Computed values

At the rev-vdW-DF2//r2SCAN+rVV10 level, the reaction AsH3(g) + H* → AsH2* + H2(g) (exchange with a surface group; the two bonds swap partners) at a surface Si atom that is rebonded to a step on H-covered Si(001)-2×1 with rebonded SB steps (4.73 nm² cell) (remark: not checked against measurements) shows an adsorption energy before reaction (negative if bound) of -0.24 eV, a reaction energy from separated reactants to separated products of -0.43 eV, an energy change from separated reactants to products still adsorbed on the surface of -0.48 eV and a product desorption energy of 0.04 eV.
According to DD-r2SCAN, the H(i)-Va(Ga) complex in ZnGaInO4 (space group P2/m) (with its cations ordered, net spin 1 μB at charge -1 and 0 μB at charge -2) (remark: one charge is never the lowest (negative U); such values missed their lab check) has a vertical luminescence energy for conduction-band electron capture, initial defect charge -1 of 0.82 eV, a vertical electron photoionization energy of the defect in charge state -2 of 3.17 eV, a vertical emission energy for recombination of a valence band hole with the defect in charge state -2 of 0.91 eV and a Franck-Condon photoionization energy for hole release from charge -1 of 3.26 eV.